DFT results

[r²SCAN with semicore states] non-crystalline In–Ga–Zn oxide with [In]:[Ga]:[Zn] = 3:2:1, O atom (bonded to 2 In and 2 Ga at 2.10 to 2.32 Å), defect-free, quenched sample 5 (remark: such values missed their lab check; a learned potential made the glass): ¹⁷O quadrupolar coupling constant C_Q = 2.38 MHz